Simulation summary

r2SCAN+SOC run on NbPt (Amm2, #38), under uniaxial strain of -0.5% in the [001] direction finished: calculated bandgap = 0.00 eV [observed: unstrained NbPt (phase not stated): band gap 0 eV (a metal, no gap)]
HSE06 run on ordered Ga2Si0.5Ge0.5Se (I-4, #82) finished: calculated bandgap = 1.46 eV
HSE12s run on NbZr3N4 (Pmmm), on the lattice of HfZr3N4 finished: average DOS within approximately ±0.2 eV of the Fermi level = 0.327 states/eV per atom
HSE06 run on Zr3SeS (Cmcm) finished: calculated bandgap = 0.00 eV
SevenNet-l3i5 (machine-learned potential) run on MgZr2Al (P4/mmm, #123) finished: bulk modulus B0 = 82 GPa
SevenNet-0 (machine-learned potential) run on Sn2AsS (R-3m, #166) finished: average volume per atom = 24.4 Å³ per atom
LDA run on Cr2IrRh (P4/mmm, #123) finished: average DOS within approximately ±0.4 eV of the Fermi level = 1.067 states/eV per atom
r2SCAN run on ordered NaIn0.5Ga0.5H2 (Amm2, #38), +2.4% strain along the [001] axis, no transverse cell relaxation finished: lowest ω_opt(Γ) (< 0 if imaginary) = -45.67 1/cm
WC run on ordered Cd0.5Zn0.5SnAs2 (I-4, #82), P = 1.5 GPa finished: average volume per atom = 25.8 Å³ per atom
LDA run on Sn3Si7 (I-4m2), -1% biaxial strain in the (001) plane finished: average DOS within approximately ±0.2 eV of the Fermi level = 0.157 states/eV per atom, total energy per atom referenced to zero strain = 1.913 meV per atom, ⟨σ∥⟩ (tension positive) = -1.197 GPa
HSE06 run on Sc3MnPb2 (P-3m1, #164) finished: calculated bandgap = 0.00 eV
MACE-MPA-0 (machine-learned potential) run on K2YO6Br (Fm-3m, #225) finished: formation energy from the elements = -1.41 eV/atom
r2SCAN run on YScV2O8 (I-4m2, #119) finished: longitudinal wave velocity of the polycrystalline aggregate = 7.518 km/s, transverse acoustic velocity vT in polycrystalline form = 3.758 km/s, Debye temperature from elastic constants = 539.7 K
PBEsol run on B2NP (Pmn21, #31) (remark: without LO-TO splitting) finished: highest Γ-point phonon frequency = 996 1/cm
PBEsol run on ordered Mg0.5Zn0.5PtO3 (R3, #146) finished: average volume per atom = 10.5 Å³ per atom
r2SCAN+D3(BJ)-ATM run on ZrNbAlC (P-3m1, #164) finished: formation energy from the elements = -0.67 eV/atom
HSE06 run on Ba2H2O2ClBr (P3m1), on the lattice of Sr2H2O2ClBr finished: calculated bandgap = 6.34 eV
vdW-DF2 run on ordered Mg0.75Cd0.25S0.25Se0.25Te0.5 (Cm, #8) finished: effective mass of electrons = 0.17 m_e
r2SCAN run on Hf2TiGeC4 (P3m1, #156) finished: volumetric mass density = 7.644 g/cm^3, mean nearest-neighbour (NN) spacing = 2.060 Å, lattice constant a = 3.456 Å, cell parameter along the c axis = 11.04 Å, average of the 4 shortest interatomic distances from the Ge site = 2.077 Å
DD-RSH-CAM run on ordered In0.25Ga0.5Al0.25As (I-42m, #121) finished: calculated bandgap = 1.22 eV
PBEsol run on ordered Mg0.5Zn0.5O (Pmmn, #59), P = 12 GPa (remark: without LO-TO splitting) finished: highest Γ-point phonon frequency = 566 1/cm
PET-OMat-S (machine-learned potential) run on Ag3AuAl4 (P4/mmm) finished: C11 = 75.28 GPa, C12 = 85.81 GPa, C13 = 70.97 GPa, C33 = 204.2 GPa, C44 = 32.57 GPa
r2SCAN+rVV10 run on PtSeTe (P21/m) finished: average DOS within approximately ±0.4 eV of the Fermi level = 0.308 states/eV per atom
HISS run on FeCu4S4 (I-42m, #121), under uniaxial strain of +2% in the [001] direction finished: average DOS within approximately ±0.2 eV of the Fermi level = 0.262 states/eV per atom, near-EF spin polarization = 89.80 %, largest local magnetic moment (spin contribution) = 3.699 μ_B, total energy per atom referenced to zero strain = 1.277 meV per atom, uniaxial normal stress (compression negative) = 1.176 GPa
WC run on ordered Mg0.25Cd0.5Hg0.25O (Cmmm, #65) finished: bulk modulus B0 = 143 GPa
HSE06 run on Ag2HgGeTe4 (I-4, #82), (001) biaxial strain, ε = -0.75% finished: average volume per atom = 32.3 Å³ per atom
PET-OMat-S (machine-learned potential) run on CrFe4Ni (F-43m, #216) finished: Hill shear modulus = 97.28 GPa, VRH Young's modulus = 235.0 GPa, C11 = 241.1 GPa, C12 = 80.55 GPa, C44 = 110.6 GPa, Poisson's ratio (Voigt–Reuss–Hill average) = 0.208
r2SCAN+SOC run on NbVW (Imma, #74) finished: average DOS within approximately ±0.2 eV of the Fermi level = 0.462 states/eV per atom
HSEsol run on In2Al4Sb3As3 (P3m1, #156) finished: effective mass of electrons = 0.12 m_e
r2SCAN run on BaCaCdSe3 (Cmcm, #63) finished: formation energy from the elements = -1.79 eV/atom
WC run on Cs3KPt2H4 (P-4m2) finished: calculated direct gap Eg,dir = 1.625 eV
PET-MAD-S 1.6 (machine-learned potential) run on PtS (P42/mmc), -3% biaxial strain in the (100) plane (remark: without LO-TO splitting) finished: highest Γ-point phonon frequency = 515 1/cm